Calculated properties

| Compound | Symmetry | Case | Method | Remark | Result |
|---|---|---|---|---|---|
| cubic Y2O3 | Ia-3 | V substituting for Y (site 1 of 2), 1 in 16 | DFT-r2SCAN | - | net spin moment of the cell 2 μB; largest spin moment on one atom 1.712 μB |
| KCu2BiCl6 | R-3 | neutral K vacancy, 40-atom cell | DFT-r2SCAN | - | net spin moment of the cell 1 μB; largest spin moment on one atom 0.116 μB |
| Mg2PbMnO6 | R3 | Sb substituting for Mg (site 1 of 2), 1 in 8 | r²SCAN+rVV10 | doubtful: the moment doesn't fit the electron count, so bands are partly filled on this k-mesh | net spin moment of the cell 12.77 μB; largest spin moment on one atom 2.909 μB |
| Ir2K3O6 | R-3, No. 148 | neutral Ir vacancy defect (v_Ir) (site 2 of 3), periodic cell with 44 atoms | DFT-r2SCAN | doubtful | net spin moment of the cell 3 μB |
| lithium manganese(III) oxide | Fddd, No. 70 | Pb dopant on a Li site (Pb_Li), 1 out of 8 | BLYP | - | net spin moment of the cell 1 μB; largest spin moment on one atom 4.321 μB |
| AlCsSe2 | Ama2, No. 40 | Pb dopant on an Al site (Pb_Al), 1 out of 8 | DFT-r2SCAN | - | net spin moment of the cell 1 μB; largest spin moment on one atom 0.213 μB |
| Al4N8Sc3Y | Cm, No. 8 | neutral Al vacancy defect (v_Al) (site 4 of 4), periodic cell with 48 atoms | DFT-PBEsol | doubtful | net spin moment of the cell 0.225 μB; largest spin moment on one atom 0.053 μB |
| ordered K0.5Na0.5SrBr3 | R3, No. 146 | neutral Br vacancy defect (v_Br) (site 2 of 2), periodic cell with 30 atoms | DFT-PBEsol | - | net spin moment of the cell 1 μB; largest spin moment on one atom 0.055 μB |
| rutile titanium dioxide | P42/mnm, No. 136 | Br dopant on an O site (Br_O), x_Br = 3.12% | BLYP | doubtful: the moment doesn't fit the electron count, so bands are partly filled on this k-mesh | net spin moment of the cell 0.805 μB; largest spin moment on one atom 0.120 μB |
| ordered Hg0.25Zn0.75Se0.5Te0.5 | R3m, No. 160 | Fe dopant on a Zn site (Fe_Zn) (site 2 of 3), 1 out of 12 | DFT-PBEsol | doubtful: the moment doesn't fit the electron count, so bands are partly filled on this k-mesh | net spin moment of the cell 3.654 μB; largest spin moment on one atom 3.122 μB |
| F6SrZn2 | P-31m, No. 162 | neutral Zn vacancy defect (v_Zn), periodic cell with 27 atoms | mBEEF | - | net spin moment of the cell 2 μB; largest spin moment on one atom 0.175 μB |
| MgHfN2 | R-3m | Si substituting for N, 1 in 14 | mBJ | - | net spin moment of the cell 1 μB; largest spin moment on one atom 0.244 μB |
| NiCl2 | P63mc | Te substituting for Cl (site 2 of 2), 1 in 16 | DFT-PBEsol | - | net spin moment of the cell 14.96 μB; largest spin moment on one atom 1.422 μB |
| FeCo2InN | P4/mmm | O substituting for N, 1 in 6 | DFT-HSE06 | - | net spin moment of the cell 27.4 μB; largest spin moment on one atom 2.467 μB |
| palmierite-type strontium orthovanadate | - | Al dopant on a vanadium site (Al_V), x_Al = 12.5% | TASK | - | net spin moment of the cell 2 μB |
| bismuth germanate | I-43d, No. 220 | Ru dopant on a Bi site (Ru_Bi), 1 out of 8 | MS-PBEl | - | net spin moment of the cell 1 μB; largest spin moment on one atom 0.845 μB |
| CrFeGeRu | R3m, No. 160 | neutral Cr vacancy defect (v_Cr), periodic cell with 32 atoms | TM | doubtful | net spin moment of the cell 0.216 μB; largest spin moment on one atom 1.990 μB |
| wurtzite-stannite copper zinc germanium sulfide | - | Co dopant on a Cu site (Co_Cu), x_Co = 25% | DFT-PBEsol | - | net spin moment of the cell 2 μB; largest spin moment on one atom 1.567 μB |
| BaIrO6Sb | P312, No. 149 | neutral O vacancy defect (v_O), periodic cell with 27 atoms | DFT-PBEsol | - | net spin moment of the cell 4 μB; largest spin moment on one atom 0.827 μB |
| KVS2O8 | R-3 | N substituting for O (4-fold site), 1 in 32 | DFT-r2SCAN | - | net spin moment of the cell 7 μB; largest spin moment on one atom 1.627 μB |
| AgInGeS4 | I-4 | Cl substituting for S, 1 in 20 | DFT-r2SCAN | - | net spin moment of the cell 1 μB; largest spin moment on one atom 0.231 μB |
| O11Ta2W2 | R-3m, No. 166 | Zr dopant on a Ta site (Zr_Ta), 1 out of 4 | r²SCAN+D3(BJ) | - | net spin moment of the cell 1 μB; largest spin moment on one atom 0.267 μB |
| ClHSZr | R3m, No. 160 | neutral Zr vacancy defect (v_Zr), periodic cell with 28 atoms | DD-RSH-CAM | doubtful | net spin moment of the cell 0.500 μB; largest spin moment on one atom 0.072 μB |
| M-yttrium niobate | - | Al dopant on a Nb site (Al_Nb), 1 out of 4 | DFT-r2SCAN | - | net spin moment of the cell 2 μB; largest spin moment on one atom 0.650 μB |
| BLiO3Sr | P21/c, No. 14 | Si dopant on a B site (Si_B), 1 out of 4 | DFT-r2SCAN | - | net spin moment of the cell 1 μB; largest spin moment on one atom 0.087 μB |
| NiPd3S4 | P42/m, No. 84 | neutral Ni vacancy defect (v_Ni), periodic cell with 32 atoms | DFT-HSE06 | doubtful | net spin moment of the cell 0.000 μB |
| MgMnF4 | P21/c | Br substituting for F (next to 1 Mg and 2 Mn), 1 in 24 | DFT-PBEsol | - | net spin moment of the cell 0.000 μB; largest spin moment on one atom 4.346 μB |
| ordered In0.375Ga0.625Te0.125Se0.875 | P3m1, No. 156 | Hg dopant on a Ga site (Hg_Ga) (site 3 of 5), 1 out of 15 | r²SCAN+D3(BJ) | doubtful | net spin moment of the cell 0.102 μB; largest spin moment on one atom 0.025 μB |
| BiCl6CoTl | P312, No. 149 | Br dopant on a Cl site (Br_Cl), 1 out of 18 | DFT-r2SCAN | - | net spin moment of the cell 9 μB; largest spin moment on one atom 2.648 μB |
| orthorhombic calcium hafnate | Pnma, No. 62 | neutral Ca antisite on the Hf site (Ca_Hf), periodic cell with 40 atoms | r²SCAN+D3(BJ)-ATM | - | net spin moment of the cell 2 μB; largest spin moment on one atom 0.251 μB |
| LiNbO3-type zinc metagermanate | R3c, No. 161 | Mn dopant on a Zn site (Mn_Zn), 1 out of 8 | DFT-r2SCAN | - | net spin moment of the cell 5 μB; largest spin moment on one atom 4.245 μB |
| Rb2Se4Sn2Sr | C2/m, No. 12 | I dopant on a Se site (I_Se) (7-fold site), 1 out of 12 | N12 | - | net spin moment of the cell 0.992 μB; largest spin moment on one atom 0.231 μB |